Computed values

| formula | system | functional | remark | Ta–N distance for the scissile bond (attacked to departing atom) [Å] | separation between the Ta under attack and the incoming molecule's Cl [Å] | distance between the attacking molecule's chlorine and the transferring hydrogen [Å] | r(leaving N···transferred H) [Å] |
|---|---|---|---|---|---|---|---|
| amorphous Ta3N5 | reaction Ta-N + HCl → Ta-Cl + H-N of one molecule with one Ta-N bond, at one 2 Å bond picked for a low transition state, with the attacked Ta bonded to 5 N, and the leaving N to 3 Ta at angles of 113° and 137° to the bond, in the product | r2SCAN+rVV10 | a learned potential made the glass; other bonds change too; the molecule splits at another bond first; the attacked bond doesn't fully break | 2.19 | 2.83 | 2.78 | 1.05 |